## Al5W [P6322], interstitial O next to a vacancy of Al, vacancy on the 6g Al site
r2SCAN meta-GGA results
remark: not checked against measurements
formation energy relative to that of O's most stable site (extreme Al-rich limit, where a native defect costs no energy): 1.48 eV
formation energy relative to that of O's most stable site (extreme W-rich limit, where a native defect costs no energy): 0.95 eV
formation energy relative to that of O's most stable site (chemical potentials midway between their two extremes): 1.21 eV

## niobium trialuminide [I4/mmm], vacancy–O defect pair (Vac_Al–O_i), empty 2b Al site, TiAl3-type (D0_22) structure
RPBE results
remark: not checked against measurements
formation energy relative to that of O's most stable site (extreme Al-rich limit, where a native defect costs no energy): 3.55 eV
formation energy relative to that of O's most stable site (extreme Nb-rich limit, where a native defect costs no energy): 0.75 eV
formation energy relative to that of O's most stable site (chemical potentials midway between their two extremes): 1.64 eV

## NiAl3 [Pnma], vacancy–O defect pair (Vac_Al–O_i), aluminum vacancy on the 8d site
DFT (PBEsol) results
remark: not checked against measurements; a lower pair with a displaced host atom isn't counted; only metastable, as the same atoms are lower as a pair
formation energy relative to that of O's most stable site (extreme Al-rich limit, where a native defect costs no energy): 2.61 eV
formation energy relative to that of O's most stable site (extreme Ni-rich limit, where a native defect costs no energy): 1.21 eV
formation energy relative to that of O's most stable site (chemical potentials midway between their two extremes): 1.52 eV

## Al3Ti [I4/mmm], interstitial O next to a vacancy of Ti, D022 structure
DFT (PBEsol) results
remark: not checked against measurements
formation energy relative to that of O's most stable site (extreme Al-rich limit, where a native defect costs no energy): 0.00 eV
formation energy relative to that of O's most stable site (extreme Ti-rich limit, where a native defect costs no energy): 1.52 eV
formation energy relative to that of O's most stable site (chemical potentials midway between their two extremes): 0.59 eV

## Cu2Al3 [P-3m1], interstitial O, having pushed one Cu off its site
DFT (PBEsol) results
remark: not checked against measurements; a lower pair with a displaced host atom isn't counted
formation energy relative to that of O's most stable site (extreme Cu-rich limit, where a native defect costs no energy): 0.00 eV
formation energy relative to that of O's most stable site (extreme Al-rich limit, where a native defect costs no energy): 0.20 eV
formation energy relative to that of O's most stable site (chemical potentials midway between their two extremes): 0.00 eV

## pentatitanium trisilicide [P63/mcm], vacancy–O defect pair (Vac_Ti–O_i), vacant Ti 6g position
r2SCAN meta-GGA results
remark: not checked against measurements; a lower pair with a displaced host atom isn't counted
formation energy relative to that of O's most stable site (extreme Ti-rich limit, where a native defect costs no energy): 3.92 eV
formation energy relative to that of O's most stable site (extreme Si-rich limit, where a native defect costs no energy): 2.35 eV
formation energy relative to that of O's most stable site (chemical potentials midway between their two extremes): 3.13 eV

## CaAl4 [I4/mmm], vacancy–O defect pair (Vac_Ca–O_i)
DFT (PBEsol) results
remark: not checked against measurements
formation energy relative to that of O's most stable site (extreme Al-rich limit, where a native defect costs no energy): 0.17 eV
formation energy relative to that of O's most stable site (extreme Ca-rich limit, where a native defect costs no energy): 2.52 eV
formation energy relative to that of O's most stable site (chemical potentials midway between their two extremes): 1.21 eV